First-principles data

With r2SCAN, we obtain for Br on O's site in wurtzite ZnO (P63mc) (in its lowest form at each charge) (remark: not checked against measurements) a minimum eigenvalue of the elastic dipole tensor P(q = +1), electron chemical potential at the VBM (positive for a defect that expands the host) of 16.3 eV, an intermediate principal value of the elastic dipole tensor (positive = expansive) for charge state +1, Fermi level at the VBM of 17.0 eV and a largest eigenvalue of the defect force-dipole tensor at charge +1, with the Fermi level at the valence band edge (positive when the defect expands the lattice) of 17.0 eV. Calculations on a substitutional O impurity at the P site complexed with H in an interstitial position in zincblende gallium monophosphide (F-43m, no. 216) (charge +1, spin 1/2, about Cs symmetry, nucleus: O with 1 H at 0.99 Å and 2 Ga at 2.03 to 2.04 Å, part of the defect, 3.17 Å from the atom with the most spin) with r2SCAN on HSE06 geometries (remark: this charge is never the stable one) yield a nuclear quadrupole coupling constant of ¹⁷O of 5.70 MHz and a spin density integrated over the atom's Voronoi cell of 0.076 electrons. Calculations on interfacial Re in the Mo(110)/two-layer graphene coincidence supercell (1 solute per 1.12 nm², 16:22 surface-cell coincidence, twist 6.2°, graphene strain -0.1% and -2.6%) with r2SCAN+rVV10 (remark: the same calculation in r2SCAN missed its lab check; an idealized interface, with no sites tried inside the graphene) yield a Δ(2γ_int) per solute atom in the Rice-Wang model, solute on the Mo fracture surface (negative = embrittling) of 0.05 eV and a change in the Griffith work of interfacial separation due to the solute (solute on the Mo fracture surface) of 0.01 J/m². With TASK on r2SCAN+rVV10 geometries, we obtain for a shorted capacitor of tetragonal (P4mm) PbTiO3 (001) between Al(001) electrodes (16 cation planes thick, ending in TiO2 below and PbO above, fcc Al strained to fit the film, abrupt single-domain model, polarized away from the top interface) (remark: the same calculation in HSE06 missed its lab check; an electrode reconstructed; sensitive to the k-mesh; carriers spilled into the film in r2SCAN+rVV10, so barriers and fields reflect a pinned band edge, not the interface) an electron barrier height for polarization directed away from the interface of 0.35 eV, an electron Schottky barrier height with polarization pointing toward the interface of -0.53 eV, a hole barrier height for polarization directed away from the interface of 2.12 eV and a p-type Schottky barrier with polarisation pointing towards the interface of 2.99 eV. With RPBE//r2SCAN+rVV10, we obtain for the removal of one surface atom as LaBr3(g) on hexagonal La2O3(0001), initially bare, with 1.7 O per nm² each replaced by 2 Br (surface unit cell of 1.20 nm²) (remark: not checked against measurements; an upper bound) an E_removal (easiest site found, any ligands from the surface) of 3.53 eV. Calculations on an O atom (bonded to 2 In and 2 Zn at 1.99 to 2.31 Å) in amorphous In-Ga-Zn-O (In:Ga:Zn = 5:1:6) (pristine, quenched model 6) with r2SCAN with semicore states (remark: such values missed their lab check; a learned potential made the glass) yield an oxygen-17 quadrupolar coupling C_Q of 5.89 MHz. Calculations on a substitutional Cl impurity at the Te site in sphalerite-type cadmium(II) telluride with HSE06 (remark: this method missed its lab check) yield a most positive stable charge of 1 e and a q_min (lowest stable charge state) of 0.00 e. Calculations on the band of the Si-H stretch of SiH bonded to three Si (2 modes per cell) at the reacting site after the step SiH2Cl2(g) → SiH2Cl* + Cl* (at two bonded surface atoms (bare Si and bare Si)) on otherwise H-covered Si(110) (1.3 nm² cell) with r2SCAN+rVV10 (remark: not checked against measurements; the product may have lower forms) yield an IR intensity per cell with the field normal to the surface of 9.9 km/mol. With optB88-vdW//rev-vdW-DF2, we obtain for Al(N(CH3)2)3 adsorbed on Al/Sc-terminated Al3Sc(111) precovered with 5.4 I per nm² (2.03 nm² surface supercell) (remark: the same calculation in rev-vdW-DF2 missed its lab check on clean surfaces; the surface itself rearranges) an adsorption energy E_ads (negative = bound) of -1.07 eV. With r2SCAN with semicore states, we obtain for an O atom (bonded to 2 In and 2 Zn at 1.99 to 2.22 Å) in amorphous In-Zn oxide (In:Zn = 1:2) (defect-free, quenched sample 5) (remark: such values missed their lab check; a learned potential made the glass) an oxygen-17 quadrupolar coupling C_Q of 2.58 MHz. Calculations on interstitial H near the interface of SiO2 on the polar faces of GaN (1.5 Å into the amorphous SiO2 from interface 1, the Ga face, (0001), of GaN against SiO2, bonded to 1 O at charge +1, bonded to 1 Ga at charge -1) with HISS (remark: one site in one model; the same calculation in HSE06 missed its lab check) yield a defect transition level (+1/-1) above EV of GaN of 2.98 eV. With r2SCAN, we obtain for an In atom (bonded to 5 O; to 6 O without the defect; 2.66 Å from the defect) at an O vacancy (charge +2; the missing O was bonded to 2 In and 1 Zn; nearest metals Zn at 2.4 Å, Zn at 2.6 Å, In at 2.7 Å, In at 3.0 Å and In at 3.1 Å) in amorphous In-Ga-Zn-O (In:Ga:Zn = 2:1:3) (remark: such values missed their lab check, which had only other elements; a learned potential made the glass) a C_Q(¹¹⁵In) of 305 MHz and an electric field gradient asymmetry parameter of 0.58.